Computed values

compound & symmetry & case & theory & remark & A$_{iso}$(⁷⁵As) [MHz] & b(⁷⁵As) (anisotropic hf term, A∥ = a + 2b) [MHz] \\
\hline
cubic GaAs & - & oxygen–silicon defect pair (O$_{As}$–Si$_{Ga}$), charge +1, spin 1/2, about C1 symmetry, nucleus: As with 4 Ga at 2.44 to 2.46 Å, 2.46 Å from the atom with the most spin & r²SCAN on HSE06 geometries & this charge is never the stable one; the isotropic part lacks core polarization; in a test radical the isotropic part was over 25% off the all-electron value & 85.6 & 16.5 \\
rutile GeO2 & P42/mnm & As on Ge's site, charge 0, spin 1/2, about D2h symmetry, nucleus: As with 6 O at 1.93 to 1.96 Å, part of the defect and with the most spin & PBEsol on HSE06 geometries & this charge is never the stable one; the isotropic part lacks core polarization; in a test radical the isotropic part was over 25% off the all-electron value & 6190 & -1.64 \\
wurtzite GaN & - & arsenic–manganese defect pair (As$_{N}$–Mn$_{Ga}$), charge +2, spin 1, about C3v symmetry, nucleus: As with 1 Mn at 2.23 Å and 3 Ga at 2.32 Å, part of the defect, 2.23 Å from the atom with the most spin & DD-PBE0 on HSE06 geometries & the isotropic part lacks core polarization & -17.1 & -23.0 \\